Q: What does transition-state theory on rev-vdW-DF2//r²SCAN+rVV10 give for the reaction WCl4* + H2 → WHCl3* + HCl on a-HfO2 (6.7 OH/nm²) after dissociative adsorption of WCl5 into WCl4* and Cl* (in-plane cell area 1.19 nm², pressure of the gas 10 Pa) (remark: not checked against measurements; one patch of a glass that a learned potential made)?
A: The E_a(from adsorbed state, 250 °C) in the Arrhenius rate law is 1.15 eV, the common logarithm of the forward reaction rate coefficient (per second, from the adsorbed state) at 250 °C is -0.4, the log k_b (base 10, backward reaction, s⁻¹) at 250 °C is 10.0, the Arrhenius activation energy for product desorption into the gas phase at 250 °C is 0.34 eV, the log10 k in s⁻¹ for the product desorption step at 250 °C is 11.7 and the log10 of the reactive uptake coefficient at 250 °C is -14.2.